Simulation summary

gaseous [BMe2(OEt)]2 by PBE0-D3(BJ) => dipole moment 0.00 D, energy of the highest occupied molecular orbital -7.06 eV, calculated HOMO–LUMO gap 6.84 eV, zero-point vibrational correction 792.1 kJ mol⁻¹, S° at T = 298 K 517 J/(mol K), harmonic wavenumber of the strongest infrared band 1102 cm^-1
gaseous PtF4 by PBE0-D3(BJ) (remark: spin-orbit coupling is treated only roughly) => electric dipole moment 0.00 D, HOMO level -9.90 eV, calculated HOMO-LUMO gap 2.74 eV, vibrational energy at 0 K 22.8 kJ mol⁻¹, standard-state entropy at 298 K 329 J/(mol K)
isolated neutral Nb–Hf diatomic system, lowest electronic state found, positive when Hf carries the partial positive charge by scalar-relativistic r2SCAN => dipole moment at R = 0.35 Å 2.28 D, dipole moment at R = 0.4 Å 0.51 D, dipole moment at R = 0.45 Å -1.49 D, dipole moment at R = 0.5 Å -0.32 D, dipole moment at R = 0.6 Å 0.52 D, dipole moment at R = 0.7 Å 0.49 D
gaseous Hf(OSiH2OSiH2OSiH2Cl)Cl3 by ωB97X-D3(BJ) => dipole moment 4.02 D
gaseous WO2(OH), name: hydroxodioxotungsten by ωB97M-V without VV10//ωB97X-D3(BJ) => dipole moment 3.97 D
gaseous Mg(vinyl)Cl, name: chloro(vinyl)magnesium by ωB97M-V without VV10//ωB97X-D3(BJ) => dipole moment 2.03 D
gaseous Al(C12H22N3)(Me)2 (C12H22N3 has SMILES CN(C)Cc1ccc(CNC(C)(C)C)[n-]1), from the crystal with space group P21/c, 4 formula units per primitive cell by rev-vdW-DF2 => dipole moment 1.62 D, mean r(Al–N) 2.129 Å, mean r(Al–C) 1.989 Å
gaseous BaBr, name: barium monobromide by ωB97M-V without VV10//ωB97X-D3(BJ) => dipole moment 4.65 D
gaseous Al(C13H35N3Si3)Cl (C13H35N3Si3 has SMILES C[Si](C)(C)[N-]CCN(CC[N-][Si](C)(C)C)[Si](C)(C)C), from the crystal with space group P21/c, 4 formula units per primitive cell by rev-vdW-DF2 => dipole moment 5.50 D, mean r(Al–Cl) 2.157 Å, mean r(Al–N) 1.900 Å
gaseous Ca(C5Me5)2 by PBE0-D3(BJ) => dipole moment 1.41 D, energy of the highest occupied molecular orbital -5.32 eV, calculated HOMO–LUMO gap 4.50 eV, zero-point vibrational correction 1159.4 kJ mol⁻¹, S° at T = 298 K 726 J/(mol K), harmonic wavenumber of the strongest infrared band 3025 cm^-1
gaseous Hf(OMe)4 by PBE0-D3(BJ) => dipole moment 0.06 D, energy of the highest occupied molecular orbital -7.51 eV, calculated HOMO–LUMO gap 7.24 eV, zero-point vibrational correction 433.2 kJ mol⁻¹, S° at T = 298 K 530 J/(mol K), harmonic wavenumber of the strongest infrared band 1229 cm^-1
gaseous SnH2(AsH3) by PBE0-D3(BJ) => dipole moment 3.01 D, energy of the highest occupied molecular orbital -6.07 eV, calculated HOMO–LUMO gap 4.61 eV, zero-point vibrational correction 93.3 kJ mol⁻¹, S° at T = 298 K 330 J/(mol K), harmonic wavenumber of the strongest infrared band 1693 cm^-1